Simulation summary

Formula  Case  Method  Remark  log10 of the reactive sticking probability at 300 °C, assuming no blocking by the layer
elementary step CH₃CH(CH₃)OH* → CH₃CH(CH₃)O* + H* on C₆H₆-covered Mo(110) with 1.7 preadsorbed C₆H₆ per nm²  1.75 nm² surface supercell  harmonic transition-state theory on RPBE//rev-vdW-DF2  any barrier to entering the layer is left out; may be too fast, as any rise to the separated fragments isn't counted  -7.8
Ru(PF₃)₅* dissociation into Ru(PF₃)₄* and PF₃* on H-precovered Ru(0001) (7.5 H/nm²)  1.59 nm² surface supercell  harmonic transition-state theory on RPBE//rev-vdW-DF2  the barrier may be too high, as the path starts above the reactants' lowest state; no saddle was found on the path; may be too fast, as any rise to the separated fragments isn't counted  -31.9
the reaction Ir(MeCp)(chd)* → Ir(chd)* + (MeCp)* on Ir(111) precovered with 7.4 O per nm²  1.61 nm² cell, chd: 1,3-cyclohexadiene  harmonic transition-state theory on r²SCAN+rVV10//rev-vdW-DF2  the same calculation in rev-vdW-DF2 missed its lab check on clean surfaces' barriers; the path may rise further; any barrier to entering the layer is left out; only an estimate, as no saddle converged; may be too fast, as any rise to the separated fragments isn't counted  -1.9
the reaction CH3CH2I* → CH2CH2I* + H* on Rh(111) precovered with 1.9 (Cp) per nm²  1.57 nm² cell  harmonic transition-state theory on rev-vdW-DF2  this method missed its lab check on clean surfaces' barriers; any barrier to entering the layer is left out; only an estimate, as no saddle converged; further bonds break past the saddle  -0.2